compound, symmetry, system, theory, remark, result
ferroelectric orthorhombic (Pca2_1) Hf0.5Zr0.5O2(001) sandwiched between CoAl(110) electrodes under short-circuit conditions, -, "8 cation planes thick, ordered alloy, CsCl-type CoAl strained to fit the film, abrupt single-domain model, polarization counted from cubic fluorite", PBEsol with a finer k-mesh on r2SCAN+rVV10 geometries, the same calculation in r2SCAN+rVV10 missed its lab check; the electrode is strained by up to 6.9%; sensitive to spin; includes any change in the interface's bonding, Δφ_Bn on switching P from pointing toward the electrode to pointing away from it -0.77 eV
the gas-phase dissociation AlOI → AlO + I, -, -, r2SCAN-D4//ωB97X-D3(BJ), not checked against measurements, 0 K bond dissociation energy 2.95 eV
EtCp adsorbed on Al/Ir-terminated IrAl(110), -, -, r2SCAN+rVV10//rev-vdW-DF2, the same calculation in rev-vdW-DF2 missed its lab check, formation energy with CH4(g) and H2(g) as reference states 6.37 eV
a-HfO2 with 6.7 F/nm², -, "reaction Hf* + 4 F* + Hhfac(g) → Hf vacancy + HfF3(hfac)(g) + HF(g) at a top Hf atom (originally bonded to 5 F and 1 O), 1.19 nm² cell", HSE06-D3(BJ)//r2SCAN+rVV10, "r2SCAN+rVV10 missed its lab check on which materials etch; one patch of a glass that a learned potential made; the surface is metastable, as it has a lower form", overall reaction energy per atom removed 3.87 eV
F-for-O substitution in amorphous In-Ga oxide with 1 In to every 5 Ga, -, mean over 6 sites with 1 In + 2 Ga around the replaced O, HSE06 hybrid DFT, "a learned potential made the glass; not checked against measurements; some of its traps are shallow in r2SCAN, and may ionise in a larger cell", E_c − ε(+/−) -0.29 eV
a-InGaZnO4 (cooling rate 270 K/ps), -, "Zn atom (bonded to 4 O at 1.93 to 2.04 Å), defect-free, quenched sample 1", r2SCAN meta-GGA, such values missed their lab check; a learned potential made the glass, ⁶⁷Zn quadrupolar coupling constant C_Q -23.0 MHz; EFG asymmetry parameter η 0.54
the first intermediate in the aqueous cleavage of the Si-N bond of Si(NHSiH3)2F-NHSiH3 (a cluster model of silicon nitride) by HF2⁻ with NH4⁺, -, "3 further explicit waters, etchant at 1 mol/L, its parts already together, associative path; at this point: adduct", B3LYP-D4/C-PCM, -, Si–N_LG distance (LG: leaving group) 1.728 Å
I + Hf system (two neutral atoms in free space), -, "lowest electronic state found, relative to the separate atoms", scalar-relativistic MP2, "not checked against measurements; lacks spin-orbit coupling, which matters here", V(r = 1.8 Å) 9.520 eV
4H-carborundum, P63mc, "Hg incorporated on the Si sublattice (HgSi), on the hexagonal site of Si, net spin 3 μB at charge +1 and 2 μB at charge 0", HSE06 hybrid DFT, such energies were too low in their lab check, "E_em^vert (e⁻ capture, initial q = +1) 2.33 eV; vertical photoionisation energy for electron release from charge state 0 2.87 eV; E_em^vert (h⁺ capture, initial q = 0) 0.27 eV; vertical valence-band-to-defect transition energy, initial charge +1 0.81 eV"
Si(OEt)4 adsorbed on a free monolayer of MoS2, -, "coverage 0.72 per nm², intact", r2SCAN+rVV10, -, closest nonbonded contact between adsorbate O and surface S 3.22 Å
a-Ga2O3, -, "Ga atom (bonded to 5 O; 3.71 Å from the defect) at interstitial H (charge -1; as H on metal; nearest metals Ga at 1.5 Å, Ga at 3.0 Å, Ga at 3.1 Å, Ga at 3.1 Å and Ga at 3.2 Å)", r2SCAN meta-GGA, such values missed their lab check; a learned potential made the glass; usually not the lowest form at this charge, C_Q(⁷¹Ga) 13.9 MHz; EFG asymmetry parameter η 0.14
corundum (aluminium oxide), -, "H–Cl complex (H_i–Cl_O), charge +1, spin 1/2, about C1 symmetry, nucleus: Al with 5 O at 1.78 to 2.04 Å, 1 H at 1.83 Å and 1 Cl at 2.26 Å, 1.83 Å from the atom with the most spin", HSE06 hybrid DFT, this charge is never the stable one; the isotropic part lacks core polarization, smallest-magnitude principal component of A(²⁷Al) -14.2 MHz; intermediate-magnitude principal value of the ²⁷Al hyperfine tensor -31.0 MHz; ²⁷Al principal hyperfine constant A_ii (largest in magnitude) -31.1 MHz
"Ta-doped Ir(111) (one substitutional dopant, site 2.2 Å below the surface)", -, -, RPBE on rescaled rev-vdW-DF2 geometries, the same calculation in rev-vdW-DF2 missed its lab check on pure metals, reaction energy ΔE for host + Ta(s) → Ta-substituted host + Ir(s) -2.81 eV; segregation energy ΔE_seg referenced to a like site 4.4 Å beneath the surface (negative values favour this site) -0.62 eV
the reaction CH3N* → CH2N* + H* on Ni-terminated δ-Ni2Si(100) (axes b < a < c), -, -, harmonic transition-state theory on rev-vdW-DF2, this method missed its lab check on barriers, "log10 of the rate constant of the forward reaction in s⁻¹ at 200 °C 6.3; log10 of the rate constant of the forward reaction in s⁻¹ at 300 °C 7.4; log10 of the rate constant of the forward reaction in s⁻¹ at 400 °C 8.2; log10 of the reverse rate constant in s⁻¹ at 300 °C, per site at unit coverages 8.4"
gaseous BF2Cl, -, -, PBE0-D3(BJ), -, distance from the central B to the ligand F atom 1.310 Å; distance from the central B to the ligand Cl atom 1.740 Å; intrinsic atomic orbital partial charge on the central boron 0.78 e; Q_Bader of the central B 2.36 e
wurtzite AlN with Ca on 16.7% of the cation sites and Hf on 16.7% of the cation sites, -, "(0001) film at +1% biaxial strain, one quasi-random Al32Ca8Hf8N48 cell", DFT-LDA, the same calculation in r2SCAN+rVV10 missed its lab check, kt² 18.5 %
amorphous In-Ga-Zn oxide (In:Ga:Zn = 3:1:1), -, "In atom (neighbours O at 2.03, 2.15, 2.16, 2.16, 2.38 and 2.55 Å; nearest metal Zn at 3.00 Å; 2.77 Å from the defect) at interstitial H (charge +1; as a hydroxyl; nearest metals In at 2.6 Å, In at 2.6 Å, In at 2.8 Å, In at 2.9 Å and In at 3.1 Å)", r2SCAN meta-GGA, "not checked against measurements; a learned potential made the glass; without the cell's charged background, about 0.2 eV higher per unit of positive charge; with the core hole its sign may differ", "ΔE_B(In 1s, initial state) with respect to the pristine-film In average 0.11 eV; In 1s binding energy shift without final-state effects, relative to the same atom in the absence of the defect 0.32 eV"
boron nitride (BN), F-43m, "As incorporated on the B sublattice (AsB), charge +2, no free-carrier scattering, 1e20 defects/cm³", r2SCAN + T-matrix and Boltzmann transport, this method missed its lab check on dopants that give free carriers, mean phonon-defect scattering rate at 3 THz (mass perturbation only) 0.75 ns⁻¹; mean phonon-defect scattering rate at 4 THz (mass perturbation only) 3.1 ns⁻¹; mean phonon-defect scattering rate at 6 THz (mass perturbation only) 41 ns⁻¹; mean phonon-defect scattering rate at 8 THz (mass perturbation only) 500 ns⁻¹; mean phonon-defect scattering rate at 12 THz (mass perturbation only) 100 ns⁻¹; mean phonon-defect scattering rate at 16 THz (mass perturbation only) 63 ns⁻¹
amorphous In-Ga-Zn oxide (In:Ga:Zn = 10:1:1), -, "In atom (neighbours O at 2.01, 2.10, 2.11 and 2.20 Å; H at 1.99 Å; nearest metal In at 3.06 Å; 1.99 Å from the defect) at an O vacancy holding two H (charge +2; as one H on metal and a hydroxyl; the missing O was bonded to 4 In; nearest metals In at 2.1 Å, In at 2.2 Å, In at 2.3 Å, In at 2.3 Å and In at 3.4 Å)", r2SCAN ΔSCF, "not checked against measurements; a learned potential made the glass; without the cell's charged background, about 0.2 eV higher per unit of positive charge", core-electron binding energy shift ΔCEBE of In 3d from the In mean in the defect-free film 0.25 eV
tantalum trialuminide (Al3Ta), I4/mmm, "vacancy on the Al sublattice (VAl), D022 structure", r2SCAN + transition-state theory with r2SCAN vibrations, this method missed its lab check on diffusion in compounds, "log10(D_defect,c / cm² s⁻¹) at 300 °C -13.2"
argutite (germanium oxide), -, Cu incorporated on the Ge sublattice (CuGe), HSE06 hybrid DFT, this charge state isn't settled, "d_NN(Cu–O) at q = +1 1.93 Å; Cu off-site displacement, q = +1 0.00 Å; d_NN(Cu–O) at q = 0 1.90 Å; Cu off-site displacement, q = 0 0.05 Å; d_NN(Cu–O) at q = -1 1.94 Å; Cu off-site displacement, q = -1 0.00 Å"
AlB2-type magnesium diboride, -, r2SCAN structure, LAK, -, average Fermi velocity 9.68 ×10⁵ m/s
amorphous oxide with a metal composition of In:Ga:Zn = 1:3:6, -, "Zn atom (neighbours O at 1.91, 1.92, 2.06 and 2.29 Å; nearest metal Ga at 2.95 Å; 4.7 Å from the defect) at an O vacancy (charge +1; the missing O was bonded to 1 Ga and 3 Zn; nearest metals Ga at 1.8 Å, Zn at 1.9 Å, Zn at 2.3 Å, Zn at 2.7 Å and Zn at 3.0 Å)", LAK on r2SCAN geometries, not checked against measurements; a learned potential made the glass; the isotropic part lacks core polarization; this form is never the stable one in HSE06, isotropic part of the ⁶⁷Zn hyperfine interaction 13.9 MHz; smallest-magnitude principal value of the ⁶⁷Zn hyperfine tensor 13.3 MHz; ⁶⁷Zn HFC tensor principal value of intermediate magnitude 13.6 MHz; largest-magnitude principal component of the zinc-67 hyperfine interaction 14.7 MHz
Cl-terminated Si(001)-(2×1) except at the reaction site, -, "reaction SiH2Cl2(g) → SiH2Cl* + Cl* (dissociative adsorption) at the two atoms of one dimer (bare Si and bare Si), 2.36 nm² cell", r2SCAN+rVV10, -, "ZPE correction to the activation barrier, relative to the adsorbed state -0.02 eV; ZPE correction to the apparent activation barrier, measured from the separated reactants 0.00 eV; ZPE shift of the initial-state adsorption energy (before reaction) 0.02 eV; zero-point correction to ΔE_rxn, from the separated reactants to the product 0.04 eV"
clean Pt(111) surface, -, "reaction Hf(NMe2)4 → C8H23HfN4* + H* (by C-H scission; Hf(NMe2)4 = tetrakis(dimethylamido)hafnium) at a full inhibitor layer of aniline (bound by aniline → aniline*; 1.8 per nm²), 1.67 nm² cell", rev-vdW-DF2//r2SCAN+rVV10, not checked against measurements, "E_TS − E(separated reactants) -0.02 eV; reaction barrier from the adsorbed state 0.98 eV; TS energy on the inhibited surface relative to that on the uninhibited surface, each at its best site 2.74 eV; ΔE_rxn (separated reactants → adsorbed products) -0.60 eV"
amorphous In-Zn mixed oxide with a molar In-to-Zn ratio of 1:2, -, "Zn atom (bonded to 4 O; 3.77 Å from the defect) at an O vacancy holding two H (charge 0; as two H on metals; the missing O was bonded to 4 In; nearest metals In at 2.3 Å, In at 2.6 Å, In at 2.6 Å, In at 2.8 Å and Zn at 3.0 Å)", r2SCAN meta-GGA, not checked against measurements; a learned potential made the glass; with the core hole its sign may differ, "ΔE_B(Zn 1s, initial state) with respect to the pristine-film Zn average -0.32 eV; Zn 1s binding energy shift without final-state effects, relative to the same atom in the absence of the defect -0.02 eV"
solid Ru(C13H19)2 (C13H19 has SMILES C=C(C)[CH-]C1=CCC2CC1C2(C)C), -, "molecular crystal, space group P21, 2 formula units per primitive cell, hypothetical packing copied from the Fe analogue", PBE0-D4//rev-vdW-DF2, the same calculation in rev-vdW-DF2 missed its lab check on differences between like compounds, vibrationless sublimation energy Δ_subE at 0 K 111.0 kJ mol⁻¹; sublimation enthalpy at 298 K from the static energy with a −2RT correction 106.1 kJ mol⁻¹; D4 London dispersion contribution to the sublimation energy (no vibrations) 135.4 kJ mol⁻¹
ethanol on the clean Ru(0001) surface, -, "coverage 0.99 per nm², intact", RPA@PBEsol//r2SCAN+rVV10, this method missed its lab check, E_ads (negative for stable adsorption) -0.65 eV
ZnI(ads) on Cu(111), -, -, rev-vdW-DF2, "some starts fell apart, so it may be short-lived", adsorbate net charge from Bader charge analysis 0.04 e; work function change upon adsorption at one adsorbate per 0.9 nm² 0.64 eV; upper end of the adsorbate's harmonic vibrational spectrum 271 cm^-1
TiI4 adsorbed on bare NiAl(110), -, "coverage 1.08 per nm², intact", rev-vdW-DF2, "the same calculation in r2SCAN+rVV10 missed its lab check; at best metastable, as a reacted form is lower in r2SCAN+rVV10", E_ads (negative for stable adsorption) -2.03 eV
electron-induced dipolar dissociation of gaseous Se(NCO)2 into Se(NCO)⁺ and NCO⁻, -, -, r2SCAN-D4//ωB97X-D3(BJ), not checked against measurements, thermodynamic threshold energy at 0 K 7.98 eV
amorphous oxide with a metal composition of In:Ga:Zn = 1:1:2, -, "O atom (bonded to 1 Ga and 2 Zn at 1.84 to 1.95 Å), defect-free, quenched sample 2", r2SCAN with semicore states, such values missed their lab check; a learned potential made the glass, nuclear quadrupole coupling constant C_Q of ¹⁷O 3.65 MHz